Calculations on substitutional Ir on the C site in 4H-carborundum (4H, C(k) site, q = +1, defect concentration 1×10²⁰ cm⁻³, free-carrier scattering neglected) with HSE06 (partly with r²SCAN force constants) + T-matrix and Boltzmann transport (remark: the same calculation in r2SCAN missed its lab check on dopants that give free carriers; the defect's scattering is probably a little low; from a small supercell, whose images affect the defect strongly) yield an in-plane (⊥ c) lattice thermal conductivity at 300 K of 145 W m⁻¹ K⁻¹ and a lattice thermal conductivity along the c axis at 300 K of 124 W m⁻¹ K⁻¹.